Computed values

CrLa2O6(001) (#15), 8.0-Å-thick slab by HSE06 hybrid DFT => valence band maximum below the vacuum level 6.00 eV
NbSiSb(100) (#129), 5.4-Å-thick slab by TASK => electronic density of states near the Fermi level (within about 0.2 eV) 0.553 states/eV per atom
Zn3FeSc4(110) (#123), 4.5-Å-thick slab by r2SCAN meta-GGA => electronic density of states near the Fermi level (within about 0.2 eV) 0.935 states/eV per atom
Al3CuNi2Y3(10-10) (#189), 12.1-Å-thick slab by vdW-DF3-opt2 => E_vac − EF 3.32 eV
Ni2Co3O8(100) (#12), 13.3-Å-thick slab by vdW-DF => E_vac − EF 5.27 eV
Al2Rh4FeMg (#123), neutral antisite Mg on the Al sublattice (site 2 of 2), 32-atom supercell, elemental reference states by HSE06 hybrid DFT (remark: doubtful: it includes the strain energy of another functional's geometry) => formation energy E_f 1.63 eV
InPd2La2 (#127) by MACE-MPA-0 (machine-learned potential) => ΔHf -0.85 eV per atom
NaIO3(100) (#62), 9.6-Å-thick slab by DFT (PBEsol) => γ_surf 0.30 J/m²